r2SCAN+rVV10 gives ordered Na₀.₅Li₀.₅CrF₄ in Immm, #71 (under biaxial strain of +2.4% in the (100) plane) (remark: doubtful: it includes the strain energy of another functional's geometry) an E_strain of 9.381 meV/atom. PET-OMat-S (machine-learned potential) gives Li₂SiO₃ in Cmc2₁, #36 (under biaxial strain of -0.8% in the (100) plane) an E_strain of 0.610 meV/atom and a mean in-plane normal stress in the tension-positive convention of -1.246 GPa.